DFT results

amorphous SiO2 with 4.1 OH per nm², reaction O-H* + IiPr → O* and (IiPr·H)* (IiPr = 1,3-diisopropylimidazol-2-ylidene), 1.45 nm² cell, gas at 10 Pa | transition-state theory on r2SCAN+rVV10 (remark: this method missed its lab check on sticking probabilities; no saddle was found; one patch of a glass that a learned potential made; the product can fall back, so it assumes a further step that takes 1 s; the reference surface relaxed to a lower form; the slab has a lower form) | log10 of the site-normalized net reaction rate in s⁻¹ at 150 °C, with competing channels neglected: 4.3 | log10 of the site-normalized net reaction rate in s⁻¹ at 250 °C, with competing channels neglected: 4.3 | log10 of the site-normalized net reaction rate in s⁻¹ at 350 °C, with competing channels neglected: 3.6 | log10 of the site-normalized net reaction rate in s⁻¹ at 450 °C, with competing channels neglected: 1.1